DFT (r2SCAN) predicts that N4SiSnZn2 in No. 82 (-2% isotropic strain within the (001) plane) has an atomic volume of 11.5 Å³ per atom.
hybrid DFT (HSE06) predicts that L12 Ni3Pd has an average DOS within approximately ±0.2 eV of the Fermi level of 0.289 states/eV per atom, a spin polarization ratio near the Fermi energy of -36.60 % and a largest single-site spin moment (m_max) of 0.973 Bohr magnetons.
DFT-PBEsol gives CGaW2 in No. 160 (remark: without LO-TO splitting) a maximum zone-center phonon frequency (no LO-TO splitting) of 690 cm-1.
DFT-PBEsol gives AgO4PZn in No. 82 a C33 of 90.30 GPa, a C44 of 21.51 GPa, a VRH Poisson's ratio of 0.399, a longitudinal sound velocity v_l (polycrystalline) of 4.809 km/s, a v_t (polycrystal) of 1.968 km/s and a θ_D^el of 275.1 K.
BEEF-vdW predicts that Cl6Mn2Sr in No. 162 (remark: doubtful) has an effective mass of electrons of 3.61 m_0.
hybrid DFT (HSE06) gives Cd2CoSn in No. 194 a calculated electronic band gap of 0.00 eV.
DFT (r2SCAN) predicts that Ga3AlPAs3 in Pmm2 has a cell length a of 3.972 Å, a lattice parameter b of 7.944 Å, a lattice parameter c of 5.615 Å, a density of 4.610 g/cm³ and a mean NN distance of 2.412 Å.
r²SCAN+SOC predicts that CrLi2O2 in No. 164 (remark: not the ground state) has an average DOS within approximately ±0.2 eV of the Fermi level of 0.186 states/eV per atom, a largest single-site spin moment (m_max) of 2.888 Bohr magnetons and a maximum absolute site-resolved orbital moment m_orb of 0.026 Bohr magnetons.
DFT (LDA) predicts that O6Pd2Zr in No. 162 (-0.5% [1-100] uniaxial strain) has a calculated minimum vertical band gap of 1.161 eV.
hybrid DFT (HSE06) predicts that S4Sc2Sn in No. 12 has an atomic volume of 23.6 Å³ per atom.
HSE06+BSE gives AlO4ScZn in No. 160 (-2.4% [0001] uniaxial strain) a binding energy of the first direct exciton of 0.479 eV, a lowest dipole-allowed exciton energy of 4.709 eV and a n_BSE(589 nm) of 2.001.
PET-OMat-S (machine-learned potential) gives AlIr3V2 in No. 123 an atomic volume of 13.9 Å³ per atom.
r²SCAN-L predicts that L12 Ni3Ge in Pm-3m (-0.8% uniaxial strain along [111]) has an average DOS within approximately ±0.2 eV of the Fermi level of 0.614 states/eV per atom, a Fermi velocity averaged over the Fermi surface of 1.436 10⁵ m/s, an E(ε) − E(0) of 0.736 meV atom⁻¹ and a σ (uniaxial, tension positive) of -2.272 GPa.
DFT (r2SCAN) gives InLu2Zn in No. 123 an average DOS within approximately ±0.4 eV of the Fermi level of 0.536 states/eV per atom and a maximum zone-centre phonon frequency ω_max of the modelled cell of 158.3 cm-1.
MACE-MPA-0 (machine-learned potential) predicts that Hg2Mg2Sr in No. 139 has an atomic volume of 27.0 Å³ per atom.
DFT (r2SCAN) gives Pb6CdSe7 in I4/mmm (+0.5% biaxial strain in the (110) plane) an atomic volume of 29.0 Å³ per atom.